At the WC level, ordered Cs<sub>0.5</sub>Rb<sub>1.5</sub>S (space group P-4m2) shows an elastic constant C13 of 10.08 GPa, an elastic constant C33 of 30.24 GPa, an elastic constant C44 of 5.90 GPa, a Poisson's ratio (Hill average) of 0.309, a longitudinal speed of sound in a polycrystal of 2.888 km/s and a transverse speed of sound in a polycrystal of 1.519 km/s.